Calculated properties

Calculations on the (100) face of Sr2Ag2NiO2Se2 in I4/mmm (7.9 Å film) with CHGNet 0.3.0 (machine-learned potential) yield a surface energy of 0.57 J/m^2.
Calculations on the (100) face of CoIn2 in Fddd (7.7 Å film) with MACE-MPA-0 (machine-learned potential) yield a surface energy of 0.91 J/m^2.
Calculations on the (11-20) face of PdNiCu2 in R-3m (6.5 Å film) with HSE (remark: doubtful: it includes the strain energy of another functional's geometry) yield a surface energy of 1.43 J/m^2.
With HSE, we obtain for the (001) face of LuNiAl2 in Cmcm (10.2 Å film) (remark: doubtful: it includes the strain energy of another functional's geometry) a surface energy of 1.98 J/m^2.
Calculations on the (10-11) face of La2AuAl6Ge4 in R-3m (11.0 Å film) with GAM (remark: doubtful: it includes the strain energy of another functional's geometry) yield a surface energy of 0.68 J/m^2.
With PET-OMat-S (machine-learned potential), we obtain for the (001) surface of Mg2LaY2 in Cmcm (8.2 Å film) a surface energy of 0.76 J/m^2.
With HSE, we obtain for the (11-20) face of Sr2CoCuP2 in P-6m2 (3.9 Å film) (remark: doubtful: it includes the strain energy of another functional's geometry) a surface energy of 0.65 J/m^2.
With GGA-PBEsol, we obtain for the (100) face of HfTaAu in P4/nmm (8.6 Å film) a surface energy of 2.33 J/m^2.
Calculations on the (11-20) face of ordered BaS0.25Se0.75 in R-3m (6.9 Å film) with PET-MAD-S 1.6 (machine-learned potential) yield a surface energy of 0.77 J/m^2.
Calculations on the (11-20) surface of MgCd2ZnS4 in R3m (10.0 Å film) with GAM (remark: doubtful: it includes the strain energy of another functional's geometry) yield a surface energy of 0.40 J/m^2.
With GGA-PBEsol, we obtain for the (11-20) face of Ba2SrAg in R3m (6.8 Å film) a surface energy of 0.43 J/m^2.
With WC, we obtain for the (100) face of Nb2WMo6 in C2/m (12.1 Å film) (remark: doubtful: it includes the strain energy of another functional's geometry) a surface energy of 3.41 J/m^2.
With MACE-MPA-0 (machine-learned potential), we obtain for the (11-20) surface of CaScCu2Ge2 in P-3m1 (6.3 Å film) a surface energy of 1.13 J/m^2.
Calculations on the (110) face of Ga2SnTe in I-42d (6.5 Å film) with HISS+SOC (remark: doubtful: it includes the strain energy of another functional's geometry) yield a surface energy of 0.55 J/m^2.
Calculations on the (101) face of BaSr2In3 in P4/mmm (7.7 Å film) with optB88-vdW (remark: doubtful: it includes the strain energy of another functional's geometry) yield a surface energy of 0.72 J/m^2.
Calculations on the (010) face of Sr3In4Al2 in C2/m (7.3 Å film) with GGA-PBEsol yield a surface energy of 0.81 J/m^2.